Q: What does r²SCAN give for CrBiKO3 (Imm2)?
A: The average DOS within approximately ±0.2 eV of the Fermi level is 0.268 states/eV per atom, the electron spin polarization in an energy window around EF is 25.81 % and the largest atomic spin magnetic moment is 2.441 μB.

Task: estimate the PBEsol result for silver(III) oxide (Ag2O3) (Pn-3m).
Answer: average DOS within approximately ±0.2 eV of the Fermi level 0.755 states/eV per atom

Q: What does PBEsol give for InLiO (P4/mmm) (at 10 GPa)?
A: The average DOS within approximately ±0.2 eV of the Fermi level is 0.130 states/eV per atom.

Q: What does PW91 give for V3RuCo2Si3 (Imm2) (+2.4% biaxial strain in the (001) plane, other dimensions held)?
A: The average DOS within approximately ±0.2 eV of the Fermi level is 0.545 states/eV per atom.

Task: estimate the LDA result for Bi2In2Te3 (R-3m) (in the Al2Bi2Te3 lattice).
Answer: average DOS within approximately ±0.2 eV of the Fermi level 0.362 states/eV per atom

Q: What does PBE give for PtW (Pmma) ((100) biaxial strain, ε∥ = -3%, ε⊥ = 0)?
A: The average DOS within approximately ±0.2 eV of the Fermi level is 0.641 states/eV per atom, the Fermi-surface average of vF is 4.139 10⁵ m/s, the strain energy is 69.11 meV atom⁻¹ and the mean biaxial stress (tension positive) is -25.69 GPa.

Q: What does PBE give for Hf4PtSi3 (Pm) (+3% biaxial strain in the (001) plane)?
A: The average DOS within approximately ±0.2 eV of the Fermi level is 0.606 states/eV per atom, the strain energy is 22.73 meV atom⁻¹ and the mean biaxial stress (tension positive) is 6.438 GPa.

Task: estimate the PBE result for NbFeS4 (P-6m2) (FM state).
Answer: average DOS within approximately ±0.2 eV of the Fermi level 0.644 states/eV per atom, electron spin polarization in an energy window around EF -13.85 % and largest atomic spin magnetic moment 1.597 μB

Q: What does PBE give for ZrTi4N5 (Immm)?
A: The average DOS within approximately ±0.2 eV of the Fermi level is 0.418 states/eV per atom.

Q: What does PBEsol give for NiCoRu (I4mm) (in the FeCoNi lattice) (remark: doubtful)?
A: The average DOS within approximately ±0.2 eV of the Fermi level is 1.431 states/eV per atom and the largest atomic spin magnetic moment is 0.694 μB.

Q: What does PBE give for titanium(III) oxyfluoride (TiOF) (R-3m)?
A: The average DOS within approximately ±0.2 eV of the Fermi level is 0.739 states/eV per atom, the electron spin polarization in an energy window around EF is 99.74 % and the largest atomic spin magnetic moment is 0.915 μB.

Task: estimate the PBE result for CuY2O4 (I4/mmm) (remark: doubtful).
Answer: average DOS within approximately ±0.2 eV of the Fermi level 0.101 states/eV per atom